Calculated properties

1. bare Si0.5Ge0.5(100), with buckled dimers (p(2×2)) versus amorphous SiO2 with 4.1 OH per nm², initial uptake of SiH3Cl with no inhibitor, precursor partial pressure 10 Pa: transition-state theory on rev-vdW-DF2//r2SCAN+rVV10 (no better than guessing on published processes) (remark: this method missed its lab check on sticking probabilities; first steps on ideal surfaces, not a film's selectivity; one patch of a glass that a learned potential made; the limits are for a further step that takes 1 s or no time; the slab has a lower form; this approach missed its lab check on selectivity; uptake on bare SiGe may be too low) common logarithm of the uptake rate on the bare SiGe surface normalized to that on SiO2 (lower limit, 400 °C) 4.1, common logarithm of the uptake rate on the bare SiGe surface normalized to that on SiO2 (lower limit, 500 °C) 2.1, common logarithm of the uptake rate on the bare SiGe surface normalized to that on SiO2 (lower limit, 600 °C) 0.5, upper limit of log10 uptake-rate selectivity for bare SiGe over SiO2 at 400 °C 8.4, upper limit of log10 uptake-rate selectivity for bare SiGe over SiO2 at 500 °C 7.8, upper limit of log10 uptake-rate selectivity for bare SiGe over SiO2 at 600 °C 7.3